Computed values

According to r2SCAN meta-GGA, Sr$_{16}$Al$_{24}$O$_{48}$Se$_3$I in F$\bar{4}$3m has a ΔE$_f$ of -3.22 eV/atom. According to r2SCAN+U, Nd$_3$FeO$_6$ in Cmc2$_1$ has a ΔE$_f$ of -3.25 eV/atom.